DFT results

| Compound | Symmetry | Method | G [GPa] | Tensile modulus [GPa] |
|---|---|---|---|---|
| CuHg2BS4 | I-4 | DFT (r2SCAN) | 30 | 79 |
| FeRh2Se4 | C2/m | DFT (r2SCAN) | 37 | 96 |
| WCoB | Pnma, no. 62 | DFT (r2SCAN) | 215 | 536 |
| Ta2Ge | I4/mcm | DFT (r2SCAN) | 97 | 252 |
| NiPdGe2 | P2_1/m, no. 11 | DFT (r2SCAN) | 56 | 149 |
| CuZnGaTe3 | Cm, no. 8 | DFT (r2SCAN) | 27 | 69 |
| Sc3SbSe2 | C2/c | r2SCAN+rVV10 | 47 | 119 |
| Er5CuS4 | I4/m, no. 87 | r2SCAN+rVV10 | 59 | 146 |